Simulation summary

At the r2SCAN+rVV10 on rev-vdW-DF2 geometries level, an ordered monolayer of the aminosilane C12H29NSi (O-H* + R-SiMe2(NMe2) → O-SiMe2R* + HNMe2, R = octyl) on hydroxylated α-Al2O3(1-102) with 4.1 terminal and 4.1 bridging OH per nm² (remark: this kind of calculation missed its lab check) shows a surface coverage giving the lowest energy per molecule, out of 2.05 and 2.74 of 2.05 molecules/nm². According to transition-state theory on RPBE//r2SCAN+rVV10, the reaction N2H4 → NHNH2* + H* (dissociative adsorption) on bare HfO2(-111) in the monoclinic phase (periodic cell with a 1.31 nm² cross section) (remark: r2SCAN+rVV10 missed its lab check on barriers; a higher saddle may lie on the way) has a log10(k/s⁻¹) from the adsorbed state at 100 °C of 3.7, a log10(k/s⁻¹) from the adsorbed state at 200 °C of 5.7, a log10(k/s⁻¹) from the adsorbed state at 300 °C of 7.0 and a log10(k/s⁻¹) from the adsorbed state at 400 °C of 7.9. According to RPBE//r2SCAN+rVV10, the etch step Cl2(g) → Cl (on 1 O and 2 Zr) + Cl (on 1 Zr) (Cl2 breaking its Cl-Cl bond) on ZrO2(001) (monoclinic, clean surface) (periodic slab with a lateral area of 1.07 nm²) (remark: not checked against measurements; the molecule's bond ends only stretched, and its full parting wasn't followed; the surface is metastable, as it has a lower form) has a reaction energy from separated reactants to product of 0.01 eV. According to DD-PBE0 on HSE06 geometries, a Si–F defect pair (SiC–FC) in 4H-SiC in P63mc, hexagonal (4H polytype, charge 0, spin 1/2, on the quasi-cubic site of C and the quasi-cubic site of C, about C1 symmetry, nucleus: Si with 4 Si at 2.17 to 2.21 Å, part of the defect, 3.51 Å from the atom with the most spin) has an atomic spin population (Voronoi partitioning) of 0.015 electrons. At the PBEsol ΔSCF on r2SCAN+rVV10 geometries level, a surface O atom (bonded to H and 3 Mg, and to Zr of the adsorbate; donating an H bond to Cl; 0.2 Å above the adsorbate-free surface's top heavy atom; one of 3 alike) beside intact adsorbed ZrCl4 on MgO(111) (hydroxylated, bridging OH: 13.1 nm⁻²) (1.09 nm⁻² coverage) (remark: its lab check passed, but had no case like this) shows an O 1s BE (vs. E_vac of the adsorbate-free surface, one-point calibration to experiment) of 534.31 eV and an O 1s binding energy shift relative to the substrate peak of 1.95 eV. At the r2SCAN level, near-interface H interstitial in HfO2/Si(001) (0.1 Å into the amorphous HfO2 from interface 2, the lower (001) face of Si against HfO2, bonded to 2 Si at charge +1, bonded to 1 Si at charge -1, Fermi level at the VBM of Si, against H2 molecules) (remark: one site in one model; not checked against measurements) shows a ΔEf, charge state +1 of 0.49 eV and a ΔEf, charge state -1 of 0.83 eV. At the rev-vdW-DF2 level, Sn substituting for Cu at the Al-terminated θ-CuAl2(001)/bilayer graphene coincidence interface (solute density one per 1.08 nm², 3:20 coincidence cell, 15° rotation, graphene strained by 3.5% and -0.4%) (remark: the same calculation in r2SCAN missed its lab check; an idealized interface, with no sites tried inside the graphene) shows a change in ideal work of separation per segregant atom, Rice-Wang thermodynamic model, segregant on the CuAl2 fracture surface (negative if embrittling) of -0.28 eV. According to RPBE ΔSCF on r2SCAN+rVV10 geometries, an N atom (bonded to 2 C and W, and to Ta of the surface; one of 2 alike) of intact adsorbed W(NtBu)2(NMe2)2 on distorted, bare (100) slab of cubic TaN (0.65 nm⁻² coverage) (remark: not checked against measurements; the thin slab distorts; the surface is metastable, as it has a lower form; the slab is probably too thin, so it may be 0.4 eV off; at best metastable, as a reacted form is lower; a bond of the surface opens) has a core-level N 1s binding-energy shift (relative to N bonded to 2 C and W in gaseous W(NtBu)2(NMe2)2, after adding the adsorbate-free surface's work function) of -1.05 eV. At the ωB97M-V//r2SCAN+rVV10 level, the reaction H2 → H* + H* (dissociative adsorption) on adsorbate-free InAs(110) (1.57 nm² slab cell) (remark: not checked against measurements) shows an E_ads of the unreacted molecule (negative = bound) of -0.11 eV, a reaction energy relative to the separated reactants of 0.34 eV and an energy of the product at the best site found, relative to the separated reactants of -0.04 eV. At the B3LYP-D4/C-PCM level, the second transition state in the aqueous cleavage of the Ge-O bond of GeF3-OSi(OH)3 (a cluster model of a silicate of Ge) by water (3 further explicit waters, in pure water, associative path; at this point: Ge-O forms) shows an internuclear distance of the scissile Ge–O bond to the leaving group of 1.771 Å, an abs(ν_imag) of 118 cm^-1, a d(Ge–O) of the forming bond of 3.135 Å and a bond angle between the attacking and departing groups of 81 deg. According to PBEsol on r2SCAN geometries, Ca migration by the vacancy mechanism in Ni2Si in Pnma (on Ni's site, paired with a vacancy of Ni, axes b < a < c, rich limits set by the pure elements or spontaneous vacancies, ignoring other compounds) (remark: the same calculation in r2SCAN missed its lab check; an upper bound; diffusion in real samples may be far faster) has an activation energy of diffusion with equilibrium vacancies, Ni-rich of 2.50 eV and an activation energy of diffusion with equilibrium vacancies, Si-rich of 1.56 eV. According to HSE06 on r2SCAN+rVV10 geometries, non-polar orthorhombic (Pbcn) Hf0.5Zr0.5O2 with C on 3.12% of the anion sites and compensating vacancies on 3.12% of the O sites (stress-free, Hf16Zr16C2O60 SQS supercell, one configuration) (remark: not checked against measurements) has an E − E_Pca2_1 of 108.9 meV per formula unit.